Simulation summary

formula, symmetry, system, theory, remark, result
the reaction CHNH2* → NH2* + CH* on Si-terminated PtSi(011) (axes b < a < c), -, -, r2SCAN+rVV10//rev-vdW-DF2, the same calculation in rev-vdW-DF2 missed its lab check, energy barrier for the surface reaction from the adsorbed initial state 1.18 eV
gas-phase dissociative ionization e⁻ + TaCl(OEt) → TaCl + OEt⁺ (rearranged) + 2 e⁻, -, -, ωB97M-V//ωB97X-D3(BJ), not checked against measurements; a ground state's spin is unsure; spin-contaminated, reaction threshold energy from thermochemistry at 0 K 11.63 eV
a shorted capacitor of tetragonal (P4mm) BaTiO3 (001) between SrO-ended SrRuO3(001) electrodes, -, "13 cation planes thick, ending in TiO2, cubic perovskite SrRuO3 strained to fit the film, abrupt single-domain model", r2SCAN+rVV10, this method missed its lab check; includes any change in the interface's bonding, "change in electron Schottky barrier height on polarization reversal (P away from minus toward the electrode) 0.54 eV; electron barrier change ΔΦ_n upon switching, scaled to the thick-film limit (polarization away from the electrode minus toward it) 1.21 eV; eff. screening length 0.156 angstrom"
SiI4 adsorbed on Si-terminated ZrSi2(021) (axes c < a < b), -, -, detailed balance with unit sticking on r2SCAN+rVV10//rev-vdW-DF2, "the same calculation in rev-vdW-DF2 missed its lab check on binding energies; some starts fell apart, so it may be short-lived", log10 k_des(200 °C) in s⁻¹ 1.7; log10 k_des(300 °C) in s⁻¹ 4.3; log10 k_des(400 °C) in s⁻¹ 6.1
"o-Hf0.75Zr0.25O2 (Pca2₁, polar)", -, "stress-free, single Hf24Zr8O64 special quasirandom structure, collective polarization reversal through the Pbcm intermediate with oxygen crossing the cation planes", r2SCAN+rVV10, -, cell volume per cation at the saddle point 32.45 Å^3; calculated E_gap (at the transition state) 4.79 eV
Zr5Si4, P41212, -, rev-vdW-DF2, -, closest Si–Si separation 2.515 angstrom; shortest silicon-zirconium distance 2.635 angstrom; closest Zr–Zr separation 3.057 angstrom
ferroelectric LiTaO3, R3c, Ru(Ta) defect, DD-RSH-CAM, -, "zero-phonon line (ZPL) for hole capture at q = -1 3.39 eV; relaxation energy for hole capture in charge state -1 0.94 eV; mean phonon energy E_ph for capture of a hole by the -1 charge state 91 meV; HR factor S, lower limit (h⁺ capture, charge state -1) 10.3; ΔE_b (classical, nonradiative hole capture, q = -1) 1.61 eV; peak emission energy E_em for hole capture at charge -1 (if radiative) 2.46 eV"
4H-SiC, P63mc, "Nb on Si's site, 4H polytype, charge +1, on the Si site with 4 C at 1.88 to 1.89 Å, atom: Si with 4 C at 1.87 to 1.90 Å, 3.1 Å from the defect", r2SCAN ΔSCF, such values missed their lab check; the frozen core may make Si's shifts 10 to 20% too large, "ΔE_B(Si 2p) relative to the same site in the perfect lattice 0.47 eV; ΔE_B(Si 2p) relative to the perfect-crystal Si site average 0.48 eV; initial-state term of ΔE_B(Si 2p) (defective minus perfect crystal, same site) 0.50 eV; final-state relaxation contribution to the Si 2p BE shift from the perfect-lattice value at the same site -0.03 eV"
non-crystalline In-Zn oxide of metal composition In:Zn = 1:2, -, "O atom (bonded to 1 In and 3 Zn; 2.74 Å from the defect) at an O vacancy (charge +2; the missing O was bonded to 2 In and 2 Zn; nearest metals In at 2.2 Å, Zn at 2.3 Å, Zn at 2.4 Å, In at 2.6 Å and Zn at 3.4 Å)", DFT (r2SCAN), such values missed their lab check; a learned potential made the glass; includes a lasting rearrangement of the glass, C_Q(¹⁷O) -2.79 MHz; quadrupole asymmetry parameter η 0.80
O interstitial in amorphous Ga-Zn-O (Ga:Zn = 5:1), -, "at a site where it rests at charge 0 as a peroxide ion, with O bonded to Zn at 2.05 Å, Ga at 2.11 Å, Ga at 2.34 Å, and O bonded to Ga at 1.83 Å, Fermi level at the conduction band minimum, against ½O2", DFT (r2SCAN), "a learned potential made the glass; not checked against measurements, and a related check on crystals missed; a single hole may be bound too weakly; one site in one model", energy of formation for charge state -1 -0.40 eV
"H-covered Si(001)-2×1, strained by +3.0% in its plane", -, "reaction H* + H* → H2(g) (recombinative desorption; both atoms leave one Si atom) with both atoms from the first of two neighbouring top atoms that aren't dimerised (SiH-H and SiH-H), surface cell area 2.51 nm²", r2SCAN+rVV10, this method missed its lab check on barriers; the saddle may be that of another motion, activation energy barrier (E_a) 1.98 eV; reverse reaction barrier relative to the adsorbed product state 0.06 eV
zircon-type HfSiO4, -, "H(i)–F(O) center, q = 0", DFT (r2SCAN), -, average partial charge from Bader analysis of 3 oxygen atoms 2.8 Å away from the defect center -1.47 e; average partial charge from Bader analysis of 2 oxygen atoms 3.2 Å away from the defect center -1.47 e; Bader charge of one O atom 3.3 Å from the defect center -1.48 e; Bader charge of one Si atom 3.4 Å from the defect center 3.18 e; Bader charge of one Hf atom 4.0 Å from the defect center 2.73 e; Bader charge of one O atom 4.2 Å from the defect center -1.47 e
organosilicate glass (SiCOH) with one methyl group to each Si (modelled as Si22C22O33H66), -, "one HF molecule, at one cell's bottleneck, centred 1.89 Å from the nearest atom of the undisturbed glass, closest contact H to H 2.02 Å", r2SCAN on r2SCAN+rVV10 geometries, "not checked against measurements; the glass is a bond-switching model; a lower path may be missing; the top is approximate, as no saddle converged", "activation energy for permeation, from the gas phase to the top of the easiest path through the glass -0.06 eV; diffusion barrier (highest point on the lowest-barrier path through the glass, relative to the lowest-energy site) 0.38 eV"
a-Al2O3 with an OH site density of 7.2 sites/nm², -, "reaction O-H* + MoO2Cl2 → O-MoO2Cl* + HCl at a full inhibitor layer of pivalic acid (bound by tBuCOOH + OH* → C5H9O2* + H2O; 3.6 per nm²), less one molecule per cell,, cell footprint 1.11 nm², gas pressure set to 10 Pa", transition-state theory on r2SCAN+rVV10, "not checked against measurements; from a constrained structure, not a true saddle; one patch of a glass that a learned potential made; the slab has a lower form; the true top may be higher; with estimated vibrations", Arrhenius activation energy of the surface reaction starting from the adsorbed state at 400 °C 1.04 eV; log10 of the first-order pre-exponential factor for reaction of the adsorbed species in s⁻¹ at 400 °C 13.2; log10 of the forward rate constant from the adsorbed state (s⁻¹) at 400 °C 5.5; log10 of the reaction probability at 400 °C -4.1
TiO2 anatase, -, "pseudomorphic (112) layer, biaxial strain ε_∥ = +3%, C2/c, indexed on the ideal anatase cell with b ≥ a", DFT (LDA), the same calculation in PBEsol on the r2SCAN+rVV10 structure missed its lab check, ion-clamped dielectric constant in the a direction 6.91; ε_∞ (E ∥ b) 6.91; cc component of the high-frequency dielectric tensor ε_∞ 6.39
tetragonal BaTiO3, P4mm, P(i) defect, DD-RSH-CAM, the perfect host is probably unstable at 0 K, P–O nearest-neighbour bond length for charge +5 1.51 angstrom; P–O nearest-neighbour bond length for charge +3 1.53 angstrom; P–O nearest-neighbour bond length for charge -1 1.60 angstrom
"hydroxylated monoclinic HfO2(-111), with 2.3 terminal OH and 2.3 bridging OH per nm²", -, "band of the bend of OH bonded to Hf (one mode per cell) at the reacting site after the step (O)2HfCl2* + H2O → (O)2HfCl(OH)* + HCl (earlier: HfCl4 binds at O-H and loses Cl as HCl, then the grafted group loses Cl as HCl to another O-H), 1.3 nm² cell", DFT-PBEsol, such values missed their lab check in r2SCAN+rVV10; the product may have lower forms, harmonic wavenumber 689 cm⁻¹
wurtzite-type Al0.67Sc0.33N(0001) capacitor with Ru-terminated RuAl(001) electrodes at zero bias, -, "8-cation-plane alloy film, zigzag-chain minority-cation order, CsCl-type RuAl strained to match, abrupt contacts, single-domain state", LDA on r2SCAN+rVV10 geometries, the same calculation in r2SCAN+rVV10 missed its lab check; the electrode is strained by up to 5.5%; includes any change in the interface's bonding, change in electron Schottky barrier height on polarization reversal (P away from minus toward the electrode) 0.56 eV
non-crystalline In–Ga–Zn oxide with [In]:[Ga]:[Zn] = 3:2:1, -, "O atom (bonded to 1 In, 1 Ga and 1 Zn; 3.26 Å from the defect) at interstitial H (charge +1; as a hydroxyl; nearest metals Ga at 2.4 Å, Zn at 2.5 Å, Ga at 3.1 Å, In at 3.2 Å and Zn at 3.7 Å)", DFT (r2SCAN), "not checked against measurements; a learned potential made the glass; without the cell's charged background, about 0.2 eV higher per unit of positive charge; with the core hole its sign may differ", initial-state ΔBE(O 1s) vs. the O mean in the defect-free film -0.69 eV; initial-state O 1s core-level shift (CLS) from the same atom's binding energy in the pristine structure 0.04 eV
bare (111) face of copper, -, "reaction Ru(EtCp)2 → C14H17Ru* + H* (by C-H scission; Ru(EtCp)2 = bis(ethylcyclopentadienyl)ruthenium) at a full inhibitor layer of 2,2,6,6-tetramethyl-3,5-heptanedione (enol) (bound by Hthd → C11H19O2* + ½ H2; 1.3 per nm²), cell footprint 1.48 nm², gas pressure set to 10 Pa", transition-state theory on optB88-vdW//r2SCAN+rVV10, "not checked against measurements; the inhibitors move aside, over an unknown barrier; with estimated vibrations", Arrhenius activation energy of the surface reaction starting from the adsorbed state at 250 °C 1.54 eV; log10 of the forward rate constant from the adsorbed state (s⁻¹) at 250 °C -0.9; base-10 logarithm of the reverse rate coefficient in s⁻¹ at 250 °C 6.4; log10 of the reaction probability at 250 °C -10.3
R-type WS2/MoS2 heterobilayer (WS2 on top) with AbA CaC stacking, -, "stacking read from the bottom up, capitals denote anions, lattice-matched by strain, electrostatically doped in a symmetric double-gate geometry, carrier temperature 300 K, ions clamped", DFT (LDA), not checked against measurements, F_elec w.r.t. AbA BcB stacking at a 2D electron density of 3×10¹³ cm⁻² -0.54 meV per unit cell
a 4-layer stack of WSe2 in AbA BcB CbC BaB stacking, -, "sites lettered from the bottom, anions in capitals", r2SCAN+rVV10, -, interplanar spacing across the van der Waals gap between layers 1 and 2 from the bottom 3.279 angstrom; interplanar spacing across the van der Waals gap between layers 2 and 3 from the bottom 3.260 angstrom; interplanar spacing across the van der Waals gap between layers 3 and 4 from the bottom 3.279 angstrom
the gas-phase dissociation TaF2Cl2 → TaFCl2 + F, -, -, r2SCAN-D4//ωB97X-D3(BJ), not checked against measurements; a ground state's spin is unsure, "bond strength (BDE, 0 K) 5.97 eV"
gas-phase reaction SnCl3(NMe2) → SnCl2(NMe2) + Cl, -, -, ωB97M(2)//PBE0-D3(BJ), -, bond-breaking enthalpy at 298 K 334.2 kJ/mol
non-crystalline In–Ga–Zn oxide with [In]:[Ga]:[Zn] = 4:2:3, -, "O atom (bonded to 3 In and 1 Zn at 1.95 to 2.28 Å), melt-quench model no. 3, without defects", LAK on r2SCAN geometries, such values missed their lab check; a learned potential made the glass, C_Q(¹⁷O) -2.10 MHz
hydroxylated m-ZrO2(-111) at a bridging OH coverage of 4.5 nm⁻², -, "O atom (in C2H3O2; bonded to C, and to Zr of the surface) of reacted acetic acid (split into C2H3O2 (on Zr) and H (on O)), adsorbed at an areal density of 0.75/nm²", r2SCAN on r2SCAN+rVV10 geometries, other products may be lower, "Q_Bader of O (ground state) -1.29 e; final-state partial charge on O from Bader analysis, including the charge of the core hole -0.75 e; change in adsorbate Bader electron population from the ground state to the core-hole state (overestimates electron transfer) 0.21"
gas-phase dissociative ionization e⁻ + Hguan → guan + H⁺ + 2 e⁻, -, "parent molecule: N,N'-diisopropyl-N'',N''-dimethylguanidine, guan: the neutral radical of the N,N'-diisopropyl-2-dimethylamidoguanidinato ligand", B2GP-PLYP-D3(BJ)//ωB97X-D3(BJ), this method's mean absolute error is over its lab check's limit, reaction threshold energy from thermochemistry at 0 K 17.73 eV
monoclinic HfO2(010) slab contacted on both sides by TiN(001), -, "interstitial H (3.1 Å into the electrode from the electrode's outer plane; nearest its centre are H at 0.0 Å, Ti at 1.7 Å and Ti at 1.7 Å) in a stack", PBEsol on r2SCAN geometries, "atoms' shifts narrowly missed their lab check; one small model of the interface; the stack has a lower, rebuilt form", "initial-state Ti 2p binding energy shift due to the defect, for a single atom 3.5 Å from the defect centre 0.02 eV"
isolated neutral Rb–Os diatomic system, -, "lowest potential curve found, separated-atom asymptote set to zero", scalar-relativistic PBE0, not checked against measurements, interaction energy at a separation of 0.8 Å 594.7 eV; interaction energy at a separation of 0.9 Å 366.3 eV; interaction energy at a separation of 1 Å 228.5 eV
amorphous Al2O3 MIM capacitor with Mo(110) electrodes, -, "Mo atom (bonded to 1 O at 2.08 Å, 9 Mo at 2.63 to 3.14 Å and 1 Al at 3.04 Å; in the electrode's outer plane) in a stack", PBEsol ΔSCF on r2SCAN geometries, "atoms' shifts narrowly missed their lab check; one small model of the interface; the stack has a lower, rebuilt form", "Mo 3d5/2 core-level binding energy referenced to E_F and calibrated against one experimental peak 228.19 eV; ΔBE (Mo 3d, vs. electrode-interior mean) 0.06 eV; Mo 3d BE shift due to initial-state effects, relative to the average BE inside the electrode 0.18 eV; final-state relaxation contribution to the Mo 3d binding-energy shift with respect to the average line inside the electrode -0.12 eV"
non-crystalline In–Ga–Zn oxide with [In]:[Ga]:[Zn] = 1:3:2, -, "Zn atom (bonded to 4 O; 3.55 Å from the defect) at an O vacancy holding one H (charge +1; as H on metal; the missing O was bonded to 2 In, 1 Ga and 1 Zn; nearest metals In at 2.1 Å, In at 2.2 Å, Ga at 2.2 Å, Zn at 2.6 Å and Zn at 3.6 Å)", LAK on r2SCAN geometries, such values missed their lab check; a learned potential made the glass, ⁶⁷Zn NQCC (C_Q) 21.2 MHz
a-SiO2 terminated by OH at an areal density of 4.1 nm⁻², -, "band of the bend of OH bonded to Si (mixed with the Si-O stretch of OH bonded to Si; motion of the slab's own bonds; the lower in wavenumber of 2 such; one mode per cell) at the reacting site before the step O-H* + Si2Cl6 → O-Si(SiCl3)Cl2* + HCl (SiCl3 = trichlorosilyl), 1.5 nm² supercell", DFT-PBEsol, "such values missed their lab check in r2SCAN+rVV10; one small patch, and a learned potential made the glass; less sure, as it couples to atoms that were held", harmonic wavenumber 812 cm⁻¹